Simulation summary

According to r2SCAN, a (110) slab of Gd2(CN2)NI [Cmmm, no. 65] has an E_surf of 0.70 J/m^2.
At the r2SCAN+rVV10 level, a (013) slab of BaSb2 [P2_1/m, no. 11] shows an electron work function of 3.43 eV.
According to HSE06, PbCu2CdSeS3 [Cm] has a calculated VBM–CBM gap of 0.00 eV.
At the r2SCAN+rVV10 level, a (001) slab of Ca2FeRuB2 [P-4m2, no. 115] shows an E_surf of 0.65 J/m^2.